DFT results

[DFT (PBEsol)] OsTeSe [Pmn2₁], keeping the FeTeSe lattice: computed smallest direct gap = 1.120 eV
[PBE+D3(BJ)] ordered Mg₀.₂₅Hg₀.₂₅Zn₀.₅Te [P4̄m2]: energy of formation = -0.40 eV per atom